According to GGA-PBEsol, BAs in F-43m (in hydrostatic tension) (remark: not checked against measurements) has a theoretical strength in hydrostatic tension at the first true-stress peak of 23.9 GPa and a nominal mean linear strain at the stress peak of 16 %.